First-principles data

crystal  space group  case  theory  remark  result
O vacancy near the interface of SiO2 on polar 4H-SiC surfaces  -  3.1 Å into the amorphous SiO2 from interface 1, the Si face, (0001), of 4H-SiC against SiO2, total charge 0, reaction: Si-Si + H2O → Si-OH + H-Si  HISS + transition-state theory with a kT/h prefactor  one path at one site in one model; a route with other bond changes is lower; not checked against measurements  log10 of the zero-point-corrected forward rate per second (at 125 °C) -28.0; log10 of the zero-point-corrected forward rate per second (at 400 °C) -11.0; log10 of the zero-point-corrected reverse rate per second (at 125 °C) -40.6; log10 of the zero-point-corrected reverse rate per second (at 400 °C) -18.5
methyl-functionalized amorphous SiO2 (model of SiOCH) with 2.8 Si-CH3/nm² and 1.4 OH/nm²  -  methylsilane adsorbed, in-plane cell area 1.45 nm²  transition-state theory on rev-vdW-DF2//r2SCAN+rVV10  not checked against measurements; one patch of a glass that a learned potential made; the slab may have a lower form  Arrhenius activation energy of molecular desorption (250 °C) 0.31 eV; log10 of the rate constant of molecular desorption in s⁻¹ (150 °C) 11.3; log10 of the rate constant of molecular desorption in s⁻¹ (250 °C) 12.0; log10 of the rate constant of molecular desorption in s⁻¹ (350 °C) 12.5; log10 of the rate constant of molecular desorption in s⁻¹ (450 °C) 12.8
gas-phase ion-pair formation e⁻ + RhCp(N2) → RhCp⁻ + N2⁺ + e⁻  -  -  ωB97M-V//ωB97X-D3(BJ)  not checked against measurements; a ground state's spin is unsure  thermochemical threshold energy at 0 K 16.09 eV
(Sr, Mo) co-doped monoclinic ZrO2 (P21/c) with 3.12% Sr and 3.12% Mo on the cation sites  -  σ = 0, single SQS configuration, Zr30SrMoO64  GGA-PBEsol  not checked against measurements  mean optical permittivity 5.43
Ca2MgPd2  Immm  -  r2SCAN+SOC  not checked against measurements  product ρλ of resistivity and mean free path (constant mean free path, along a) 12.7 ×10⁻¹⁶ Ω m²; product ρλ of resistivity and mean free path (constant mean free path, along b) 13.7 ×10⁻¹⁶ Ω m²; product ρλ of resistivity and mean free path (constant mean free path, along c) 17.3 ×10⁻¹⁶ Ω m²; product ρλ of resistivity and mean free path (constant mean free path, averaged over directions) 14.4 ×10⁻¹⁶ Ω m²
F on O's site in a stack of amorphous SiO2 between W(110) electrodes with 1.8 more O per nm²  -  3.0 Å from the electrode's outer plane at interface 1, at a site bonded to 1 Si + 2 W, 8.8×10¹³ per cm²  r²SCAN  one site in one model; the defect moves or rebonds away from this site  number of Bader electrons that the electrode gains from the defect 0.56; length of the F atom's shortest bond, to Si 1.58 Å; Bader charge of the F atom -0.89 e
V_O near the a-SiO2/a-InGaZnO4 interface  -  2.2 Å deep in the a-InGaZnO4 layer measured from interface 2, bonded to 1 Ga and 2 Zn  r²SCAN  one site in one model; the defect moves or rebonds away from this site; not converged with the cell's size; an unsure charge correction; a lower structure may be missing; the same calculation in HSE06 missed its lab check  effective correlation energy U (charge +1) -0.99 eV
clean (100) surface of TaC  -  recoil ejection of C from the surface, topmost C, bonded to 5 Ta atoms of the slab, initial velocity along the outward normal, 0.79 nm² supercell, T = 0 K  r2SCAN molecular dynamics  not checked against measurements  threshold recoil energy 8.96 eV; ratio of the threshold recoil energy to the frozen-atom removal energy 1.02
amorphous InGaZnO4  -  Zn atom (bonded to 4 O; 2.37 Å from the defect) at an O vacancy holding two H (charge +2; as one H on metal and a hydroxyl; the missing O was bonded to 1 In, 1 Ga and 1 Zn; nearest metals Ga at 1.8 Å, In at 2.4 Å, Zn at 2.5 Å, Zn at 3.0 Å and Ga at 3.6 Å)  HSE06 on r2SCAN geometries  such values missed their lab check; a learned potential made the glass; the sign means little, as η is near 1  quadrupole coupling C_Q of ⁶⁷Zn -43.6 MHz
TiN(111), with a full layer of NH in the places of the next N  -  band of the N-H stretch of NH bonded to three Ti (12 modes per cell), 0.9 nm² per periodic cell  r2SCAN+rVV10  such values missed their lab check in r2SCAN+rVV10; an idealized termination  harmonic wavenumber of the band's lowest mode 3484 cm-1; harmonic wavenumber of the band's highest mode 3489 cm-1
cadmium telluride  F-43m, no. 216  1/2[110](001) slip, glide plane in the 1.64 Å interlayer gap  r²SCAN  not checked against measurements  unstable stacking fault energy (relaxed only along the normal) 1015 mJ/m²; fraction of the slip at the energy's maximum (relaxed only along the normal) 0.5; greatest restoring stress (relaxed only along the normal) 7.78 GPa
monoclinic (P21/c) Hf0.5Zr0.5O2 with Ce on 6.25% of the cation sites  -  clamped to the polar phase's (001) plane at 0% biaxial strain, in its own lowest orientation, one quasi-random Hf15Zr15Ce2O64 cell  r2SCAN+rVV10  -  mean Born effective charge of Ce 5.51 e; mean Born effective charge of Hf 5.22 e; mean Born effective charge of Zr 5.28 e; mean Born effective charge of O -2.63 e